Simulation summary

transition-state theory on optB88-vdW//r²SCAN+rVV10 (no better than guessing on published processes) run on bare W(110) versus amorphous Si3N4 with 4.3 NH2 and 4.3 NH per nm², initial uptake of triethylaluminium after the inhibitor aniline (100 Pa; a full layer wherever it stays), p_precursor = 10 Pa (remark: r2SCAN+rVV10 missed its lab check on sticking probabilities; first steps on ideal surfaces, not a film's selectivity; one patch of a glass that a learned potential made; the limits are for a further step that takes 1 s or no time; the slab has a lower form; this approach missed its lab check on selectivity; uptake on W(110) may be too high) finished: lower limit of log10 of the uptake rate on W(110) over that on Si3N4 (350 °C) = -1.0, upper limit of log10 of the uptake rate on W(110) over that on Si3N4 (350 °C) = 0.6